ordered Mg0.8Cd0.2Sb2 [I41], temperature: 300 | derived from AMSET without the carriers' screening of phonons (r2SCAN's bands fitted to HSE06's, with spin-orbit coupling), and from the phonons' Boltzmann equation (r2SCAN+rVV10) | dimensionless figure of merit at 600 K, optimized over hole concentration, with the phonon thermal conductivity scaled from 300 K 1.23
MgGe3Te4 [R3m], temperature: 300 | derived from AMSET without the carriers' screening of phonons (r2SCAN's bands fitted to HSE06's, with spin-orbit coupling), and from the phonons' Boltzmann equation (r2SCAN+rVV10) | dimensionless figure of merit at 600 K, optimized over hole concentration, with the phonon thermal conductivity scaled from 300 K 0.86
LiCuAsP3 [P21], temperature: 300 | derived from AMSET without the carriers' screening of phonons (r2SCAN's bands fitted to HSE06's, with spin-orbit coupling), and from the phonons' Boltzmann equation (r2SCAN+rVV10) | dimensionless figure of merit at 600 K, optimized over hole concentration, with the phonon thermal conductivity scaled from 300 K 1.16
AgCuHgSiTe4 [I-4], temperature: 300 | derived from AMSET without the carriers' screening of phonons (r2SCAN's bands fitted to HSE06's, with spin-orbit coupling), and from the phonons' Boltzmann equation (r2SCAN) | dimensionless figure of merit at 600 K, optimized over hole concentration, with the phonon thermal conductivity scaled from 300 K 1.14
Bi2TeS2 [R3m] | derived from AMSET without the carriers' screening of phonons (r2SCAN's bands fitted to HSE06's, with spin-orbit coupling), and from the phonons' Boltzmann equation (r2SCAN+rVV10) | dimensionless figure of merit at 600 K, optimized over hole concentration, with the phonon thermal conductivity scaled from 300 K 0.42
Cu4MgNb2Te8 [C222], temperature: 300 | derived from AMSET without the carriers' screening of phonons (r2SCAN's bands fitted to HSE06's, with spin-orbit coupling), and from the phonons' Boltzmann equation (r2SCAN) | dimensionless figure of merit at 600 K, optimized over hole concentration, with the phonon thermal conductivity scaled from 300 K 0.55
MgCdSe4 [R-3], temperature: 300 | derived from AMSET without the carriers' screening of phonons (r2SCAN's bands fitted to HSE06's, with spin-orbit coupling), and from the phonons' Boltzmann equation (r2SCAN+rVV10) | dimensionless figure of merit at 600 K, optimized over hole concentration, with the phonon thermal conductivity scaled from 300 K 0.75
GaAl2Sb3 [Cc] | derived from AMSET without the carriers' screening of phonons (r2SCAN's bands fitted to HSE06's, with spin-orbit coupling), and from the phonons' Boltzmann equation (r2SCAN+rVV10) | dimensionless figure of merit at 600 K, optimized over hole concentration, with the phonon thermal conductivity scaled from 300 K 0.11